Computed values

## a-GaZnO (Ga:Zn = 1:5), O atom (bonded to 1 Ga and 3 Zn; 2.59 Å from the defect) at an O vacancy (charge +2; the missing O was bonded to 1 Ga and 2 Zn; nearest metals Zn at 2.0 Å, Zn at 2.7 Å, Ga at 2.7 Å, Zn at 2.8 Å and Zn at 3.0 Å)
LAK on r2SCAN geometries results
remark: such values missed their lab check; a learned potential made the glass; includes a lasting rearrangement of the glass
oxygen-17 quadrupolar coupling C_Q: 3.04 MHz

## Si-N bond breaking by aqueous NH4⁺/HF2⁻ etchant in the Si nitride model cluster Si(NHSiH3)2(NH2)-NH2, 3 additional explicit water molecules, 1 M preassociated etchant, alternative associative pathway, not the lowest path found
ωB97M-V/SMD//B3LYP-D4 results
remark: this method missed its lab check; ωB97M-V's Si-N barriers are far below those from measured etch rates
Δ‡G at 25 °C (greatest increase from the reactants or any preceding local minimum): 25.0 kJ/mol

## clean Ta(110) surface, C atom (bonded to O and 2 C, and to Ta of the surface; one of 2 alike) of intact adsorbed hexafluoroacetylacetone (enol), adsorption density 0.81 nm⁻²
RPBE ΔSCF on r2SCAN+rVV10 geometries results
remark: not checked against measurements
core-level C 1s binding-energy shift (relative to C bonded to O and 2 C in gaseous Hhfac, a mean over 2 such atoms, after adding the adsorbate-free surface's work function): -3.56 eV

## surface step ZrI4* + AlI2* → AlI3* + ZrI3* at the Al-terminated (110) facet of D0_23-type ZrAl3
harmonic transition-state theory on rev-vdW-DF2 results
remark: this method missed its lab check on barriers; only an estimate, as no saddle converged; further bonds break past the saddle
log10 of the site-normalized forward rate constant in s⁻¹ at unit coverages, 200 °C: 7.7
log10 of the site-normalized forward rate constant in s⁻¹ at unit coverages, 300 °C: 8.6
log10 of the site-normalized forward rate constant in s⁻¹ at unit coverages, 400 °C: 9.2
log10 of the backward rate constant in site⁻¹ s⁻¹ at 300 °C and unit coverages: 11.2

## hydroxylated α-cristobalite SiO2(101) (single silanols, 4.9 OH/nm²), band of the symmetric C-H stretch of CH3 bonded to C (2 modes per cell) at the reacting site after the step O-HfCl3* + iPrOH → O-HfCl2(OiPr)* + HCl (earlier: HfCl4 binds at O-H and loses Cl as HCl), 1.6 nm² supercell
PBEsol results
remark: not checked against measurements; another conformer than in r2SCAN+rVV10; the product may have lower forms; rough, from few k-points
infrared intensity per cell, sum of the two in-plane polarizations: 21 km/mol

## InP(110) slab, initially bare, with I surface coverage of 4.1 atoms per square nanometre, reaction HI(g) → I(surface) + 1/2 H2(g), surface unit cell of 1.47 nm²
HSE06//r2SCAN+rVV10 results
remark: r2SCAN+rVV10 missed its lab check on metals; a rebuilt layer, which a real surface needn't reach
ΔEr averaged over coverage from 0 to this value: -1.11 eV

## Si-H/NH-terminated β-Si3N4(0001) at 6.0 and 6.0 nm⁻² respectively, etch step (*N)2(*NH)SiH + HF(g) + HF(g) → (*N)(*NH)SiHF + *NH + HF(g) (HF breaking the Si-N back bond (to *N), with a second HF as the proton's relay), 1.50 nm² supercell
r2SCAN+rVV10 results
length of the newly formed Si–F bond in the product: 1.61 Å
length of the newly formed N–H bond in the product: 1.01 Å

## amorphous mixed oxide of indium, gallium and zinc in the atomic proportions 1:1:4, O atom (bonded to 2 Ga and 2 Zn; 3.85 Å from the defect) at interstitial H (charge -1; as a hydroxyl; nearest metals Zn at 2.3 Å, Zn at 2.5 Å, Zn at 2.5 Å, Zn at 2.6 Å and Ga at 2.9 Å)
LAK on r2SCAN geometries results
remark: such values missed their lab check; a learned potential made the glass; it may ionize in a larger cell; metals trap two of the electrons, and in HSE06 such forms are almost never as stable as charge +1; includes a lasting rearrangement of the glass; the sign means little, as η is near 1
oxygen-17 quadrupolar coupling C_Q: 2.19 MHz

## a single W adatom on Mo(110) with Cu in a quarter of its top layer
transition-state theory on PBEsol with r2SCAN+rVV10's prefactor results
remark: not checked against measurements; the added element's arrangement is assumed
adatom hop rate per path along the easy diffusion direction at 25 °C: 2e-07 s⁻¹
adatom hop rate per path along the easy diffusion direction at 100 °C: 0.0013 s⁻¹
adatom hop rate per path along the easy diffusion direction at 250 °C: 31 s⁻¹
adatom hop rate per path along the easy diffusion direction at 400 °C: 8100 s⁻¹

## amorphous Al2O3 surface with OH at an areal density of 7.2 nm⁻², C atom (bonded to 3 F and C; one of 2 alike) of intact adsorbed hexafluoroacetylacetone (enol), adsorption density 0.90 nm⁻²
r2SCAN ΔSCF on r2SCAN+rVV10 geometries results
remark: not checked against measurements; one small patch, and a learned potential made the glass; the surface is metastable, as it has a lower form
initial-state part of the C 1s shift (relative to C bonded to 3 F and C in gaseous Hhfac, a mean over 2 such atoms): -0.20 eV

## titanium silicon carbide [P6_3/mmc], Mn atom occupying a Si lattice site (Mn(Si))
optB86b-vdW on r2SCAN geometries results
local magnetic moment on Mn: 2.80 μ_B

## a-InGaZnO4 with 6.9 surface OH sites per nm², band of the Ga-O stretch of OH bonded to Ga (the higher in wavenumber of 2 such; one mode per cell) at the reacting site after the step O-ZrCl3* + H2O → O-ZrCl2(OH)* + HCl (earlier: ZrCl4 binds at O-H and loses Cl as HCl), 1.2 nm² supercell
PBEsol results
remark: such values missed their lab check in r2SCAN+rVV10; one small patch, and a learned potential made the glass; other bonds also changed, which the equation doesn't show; the product may have lower forms
harmonic wavenumber: 671 cm⁻¹

## bare Cu(110) surface, ordered monolayer of the amine C8H19N (R-NH2 → RNH2*, R = octyl)
rev-vdW-DF2 results
remark: this kind of calculation missed its lab check
energetically most favorable coverage on a per-molecule basis (out of 3.72, 4.46 and 5.58): 3.72 molecules/nm²

## gaseous SCl3, name: sulfur trichloride
binary-encounter-Bethe (BEB) theory on G0W0 levels//ωB97X-D3(BJ) results
remark: not checked against measurements
kiz (Maxwellian, Te = 2 eV): 3.1e-16 m³/s
kiz (Maxwellian, Te = 3 eV): 2.8e-15 m³/s
kiz (Maxwellian, Te = 5 eV): 1.9e-14 m³/s
kiz (Maxwellian, Te = 10 eV): 1e-13 m³/s

## amorphous Ga-Zn oxide (Ga:Zn = 1:1), O atom (neighbours Ga at 1.82 Å (which has 4 O), Zn at 1.89 Å (3 O), Ga at 1.91 Å (4 O); 2.81 Å from the defect) at an O vacancy (charge 0; the missing O was bonded to 2 Ga and 1 Zn; nearest metals Zn at 1.4 Å, Ga at 1.7 Å, Ga at 3.0 Å, Ga at 3.1 Å and Ga at 3.4 Å)
LAK with a full core hole on r2SCAN geometries results
remark: such values missed their lab check; a learned potential made the glass
O K-edge XAS onset shift vs. the same atom in the defect-free structure: -0.15 eV
E_centroid(with defect) − E_centroid(without defect) for the same atom's O K-edge absorption: 0.07 eV

## Ti2CN [I4_1/amd], Cd interstitial migration, alloy with ordered site occupancies
RPBE on r2SCAN geometries results
remark: not checked against measurements
migration energy along [100]: 1.98 eV
migration barrier in all three dimensions: 2.30 eV
formation energy of the highest transition state for Cd migration, referenced to bulk Cd: 13.29 eV
energy cost of the true interstitial over the most stable form, where it replaces a host atom on its site: 1.18 eV
direct interstitial hopping barrier (no intermediate substitutional configuration): 0.81 eV

## a-InZnO (In:Zn = 2:1), O atom (bonded to 3 In and 1 Zn at 1.91 to 2.33 Å), sample 6, generated by quenching, no defect introduced
LAK on r2SCAN geometries results
remark: such values missed their lab check; a learned potential made the glass
oxygen-17 quadrupolar coupling C_Q: 2.69 MHz

## GaAlSb2 [P-4m2], B atom occupying an Al lattice site (B(Al)), ordered alloy, at the chemical-potential limit that minimizes the defect formation energy, μ_B = 0 eV and μ_Al = -0.48 eV referenced to the elements
r2SCAN+rVV10 with HSE06 band edges results
remark: the defect may not keep this charge in a larger cell; not checked against measurements
E_f(q = -1, EF = E_VBM): 3.24 eV

## reaction HI* → H* + I* on Rh(111) precovered with 1.9 (Cp) per nm², 1.57 nm² surface supercell
harmonic transition-state theory on optB88-vdW//rev-vdW-DF2 results
remark: the same calculation in rev-vdW-DF2 missed its lab check on clean surfaces' barriers; the saddle is mainly another motion than the bond's breaking
log10(k1/s⁻¹), forward step, T = 200 °C: 12.2
log10(k1/s⁻¹), forward step, T = 300 °C: 12.3
log10(k1/s⁻¹), forward step, T = 400 °C: 12.4
log10 of the backward rate constant in site⁻¹ s⁻¹ at 300 °C and unit coverages: -4.1

## amorphous mixed oxide of indium, gallium and zinc in the atomic proportions 1:1:2, O atom (neighbours Ga at 1.90 Å (which has 4 O), Zn at 1.94 Å (4 O), Ga at 2.06 Å (5 O), In at 2.41 Å (5 O)), sample 8, generated by quenching, no defect introduced
r2SCAN ΔSCF results
remark: not checked against measurements; a learned potential made the glass
O 1s core-level binding energy shift relative to the O average in the defect-free film: 0.24 eV

## the transition state of the gas-phase protolysis Pt(CH3)(cod)Cl + HCl → Pt(cod)Cl2 + CH4, singlet path; cod: 1,5-cyclooctadiene
ωB97X-D3(BJ) results
unsigned imaginary frequency νi: 897 cm⁻¹
d(Pt–H) of the additional bond between the reactants: 1.94 Å
MBO of the extra Pt–H bond between the two reactants: 0.13
sum of Hirshfeld charges on the atoms of the first reactant: 0.37 e

## zirconium diboride [P6/mmm], Zn in an interstitial position (Zn(i))
RPBE on r2SCAN geometries results
remark: not checked against measurements; may not be converged with the cell's size; it pushes an atom of B off its site
solution energy of Zn relative to bulk Zn: 7.45 eV

## reaction MoCl5(gas) + 39/4 SiH2I2(gas) ⟶ MoSi2(solid) + 5/4 SiCl4(gas) + 13/2 SiHI3(gas) + 13/2 H2(gas)
ωB97M-V with measured sublimation enthalpies and rev-vdW-DF2's formation energy of the solid results
remark: this method missed its lab check
change in enthalpy on reaction, ΔH, at 298 K: -6.76 eV

## magnesium adatom on iridium (100)
r2SCAN+rVV10 results
remark: this method missed its lab check on barriers
lowest hopping diffusion barrier: 0.661 eV